Calculated properties

At the DFT (LDA) level, α-zirconium monosilicide(110) surface (Pnma, orthorhombic) (d_slab = 6.6 Å) (remark: doubtful: it includes the strain energy of another functional's geometry) shows a surface formation energy of 2.15 J/m2.

According to DFT-r2SCAN, the (11-20) surface of BaNiO3 (P63mc) (11.2 Å film) (remark: doubtful) has a surface formation energy of 1.01 J/m2.

According to DFT-PBEsol, LiYS2(001) surface (I41/amd, tetragonal) (d_slab = 11.0 Å) has a surface formation energy of 0.53 J/m2.

At the DFT-r2SCAN level, LiAg3Ru2O6(010) surface (C2/m, monoclinic) (d_slab = 13.3 Å) shows a surface formation energy of 1.52 J/m2.

According to MS2, the (100) surface of Hf2N2Se (Immm) (7.1 Å film) (remark: doubtful: it includes the strain energy of another functional's geometry) has a surface formation energy of 1.55 J/m2.

At the r2SCAN+SOC level, ordered Mg0.5Zn0.5Hf0.5Zr0.5(110) surface (P4mm, tetragonal) (d_slab = 6.5 Å) shows a surface formation energy of 1.57 J/m2.

At the DFT-r2SCAN level, the (010) surface of Sc6Au5Ga (Cmmm) (7.1 Å film) shows a surface formation energy of 1.21 J/m2.

At the DFT-PBEsol level, Sc2Pd3Au4(100) surface (C2/m, monoclinic) (d_slab = 8.6 Å) shows a surface formation energy of 1.73 J/m2.

At the DFT-PBEsol level, SrRu2Ge2(101) surface (I4/mmm, tetragonal) (d_slab = 7.9 Å) shows a surface formation energy of 1.77 J/m2.

At the HISS+SOC level, the (110) surface of YSO (Cmce) (5.1 Å film) (remark: doubtful: it includes the strain energy of another functional's geometry) shows a surface formation energy of 1.14 J/m2.

At the DFT-PBEsol level, Na2ThP2(10-11) surface (P-3m1, trigonal) (d_slab = 10.1 Å) shows a surface formation energy of 0.56 J/m2.

According to DFT-r2SCAN, TaFePt2(100) surface (I4/mmm, tetragonal) (d_slab = 3.8 Å) (remark: doubtful) has a surface formation energy of 2.48 J/m2.